Calculated properties

| Formula | Theory | Remark | Result |
|---|---|---|---|
| protolysis reaction MoI4(g) + CH3CH(CH3)OH(g) → Mo(CH3CH(CH3)O)I3(g) + HI(g) | PW6B95-D3(BJ)//ωB97X-D3(BJ) | the same calculation in ωB97M-V missed its lab check on activation energies | activation enthalpy ΔH‡ at 298 K for the triplet pathway from isolated reactants 21.7 kJ mol⁻¹ |
| gas-phase reaction between Sn(CH3)4 and SiHCl yielding the insertion product Sn(SiHClCH3)(CH3)3 | PBE0-D3(BJ)//ωB97X-D3(BJ) | the same calculation in ωB97M-V missed its lab check on activation energies | singlet TS enthalpy relative to isolated reactants (T = 298 K) -3.4 kJ mol⁻¹ |
| the gas-phase protolysis Ru(C2H5)Cp(CO)2 + PH3 → Ru(C2H5)(PH2)(CO)2 + CpH | r²SCAN-D4//ωB97X-D3(BJ) | the same calculation in ωB97M-V missed its lab check on activation energies; the saddle lies below the separated products | singlet TS enthalpy relative to isolated reactants (T = 298 K) 109.4 kJ mol⁻¹ |
| gas-phase reaction between Pt(CH3)2(CO)2 and SiCl2 yielding the insertion product Pt(SiCl2CH3)(CH3)(CO)2 | PBE0-D3(BJ)//ωB97X-D3(BJ) | the same calculation in ωB97M-V missed its lab check on activation energies | singlet TS enthalpy relative to isolated reactants (T = 298 K) -31.3 kJ mol⁻¹ |
| protonolysis reaction GeH(OH)3(g) + H2O(g) → Ge(OH)4(g) + H2(g) | PW6B95-D3(BJ)//ωB97X-D3(BJ) | the same calculation in ωB97M-V missed its lab check on activation energies | singlet TS enthalpy relative to isolated reactants (T = 298 K) 147.9 kJ mol⁻¹ |
| MoOCl4 + HBr → Mo(OH)BrCl4 (addition, gas phase) | CCSD(T)//ωB97X-D3(BJ) | not checked against measurements; its basis overbinds saddles with such heavy atoms, so the barrier is probably too low | singlet TS enthalpy relative to isolated reactants (T = 298 K) 107.9 kJ mol⁻¹ |
| gas-phase insertion SiH(N(CH3)2)3 + GeH2 → CH3N(CH3)Si(GeH3)(N(CH3)2)N(CH3)CH3 | PW6B95-D3(BJ)//ωB97X-D3(BJ) | the same calculation in ωB97M-V missed its lab check on activation energies | singlet TS enthalpy relative to isolated reactants (T = 298 K) -48.6 kJ mol⁻¹ |
| silylation channel of the gas-phase WOF4 + SiHCl3 reaction leading to WO(SiCl3)F3 + HF | ωB97M-V//ωB97X-D3(BJ) (ωB97X-V for some structures) | not checked against measurements | singlet TS enthalpy relative to isolated reactants (T = 298 K) 209.4 kJ mol⁻¹ |
| gas-phase oxygen transfer IrCp + N2O → IrOCp + N2 | CCSD(T)//ωB97X-D3(BJ) | the same calculation in ωB97M-V missed its lab check on activation energies; strong spin-orbit coupling is left out; its basis overbinds saddles with such heavy atoms, so the barrier is probably too low | activation enthalpy ΔH‡ at 298 K for the triplet pathway from isolated reactants -139.1 kJ mol⁻¹ |
| protonolysis reaction InF3(g) + CH3SH(g) → In(CH3S)F2(g) + HF(g) | r²SCAN-D4//ωB97X-D3(BJ) | the same calculation in ωB97M-V missed its lab check on activation energies; the saddle lies below the separated products | singlet TS enthalpy relative to isolated reactants (T = 298 K) -84.0 kJ mol⁻¹ |
| the gas-phase ligand exchange Ni(CH2CHCH2)Cp + SiCl4 → NiCpCl + SiCl3CH2CHCH2 | r²SCAN-D4//ωB97X-D3(BJ) | not checked against measurements; part of the path wasn't followed, so the barrier may be higher | singlet TS enthalpy relative to isolated reactants (T = 298 K) 124.9 kJ mol⁻¹ |
| gas-phase addition Mo((CH3)3CN)2Cl2 + H2O → Mo((CH3)3CNH)((CH3)3CN)(OH)Cl2 | r²SCAN-D4//ωB97X-D3(BJ) | not checked against measurements | singlet TS enthalpy relative to isolated reactants (T = 298 K) 31.9 kJ mol⁻¹ |